First-principles data

[DFT (PBE)] SiGe5Sb8 [Pm]: mean distance d_avg of the 3 nearest atoms from the Sb site = 2.734 Å